Simulation summary

* Ruddlesden–Popper NaSmTiO4 in P4/nmm, tetragonal: r2SCAN meta-GGA mean atomic volume 12.7 A^3/atom
* Ba2Cu7(AsO4)6 in P-1, at 600 K: r2SCAN meta-GGA size of cubic forces relative to harmonic forces in per cent for classical thermal motion 23, Γ_4ph as a percentage of Γ_total for heat-carrying phonons 22, wave-like tunneling share of κL in percent 48
* SiTe2 in Ibam: r2SCAN+rVV10 square root of the per-axis mean-square displacement (MSD) of Si at 0 K 0.054 Å, square root of the per-axis mean-square displacement (MSD) of Te at 0 K 0.048 Å
* α-cobalt in P63/mmc, hexagonal: DFT (PBEsol) 300 K current-weighted mean free path of conduction electrons 57 nm, spin polarisation of the current towards the majority spin 85 %
* CuSi2P3 in Imm2, orthorhombic: r2SCAN meta-GGA Cu-projected mean phonon frequency 158 cm-1, Si-projected mean phonon frequency 348 cm-1, P-projected mean phonon frequency 321 cm-1
* Ag6(AsF6)F6 in R-3, rhombohedral: r2SCAN meta-GGA (remark: without LO-TO splitting) ω_max(Γ) 652 cm-1
* monoclinic germanium phosphide in C2/m, monoclinic: r2SCAN+SOC (remark: The undoped crystal's own electrons and holes change the coefficient by 10 μV/K or more up to 10¹⁹ per cm³ at 900 K, and the second set's often at heavier doping and lower temperature too. Those values hang on the gap, and on giving electrons and holes the same relaxation time. r2SCAN usually makes a gap too narrow. HSE06 gives these bands a gap of 1.10 eV) intrinsic σ/τ at 600 K 0.0063 ×10¹⁸ per Ω m s, intrinsic σ/τ at 900 K 0.13 ×10¹⁸ per Ω m s
* CaAu2F8 in P4/mcc, tetragonal, 300 K: r2SCAN meta-GGA κL,a 1.3 W/(m K), κ_lat (b axis) 1.3 W/(m K), phonon thermal conductivity parallel to c 2.0 W/(m K)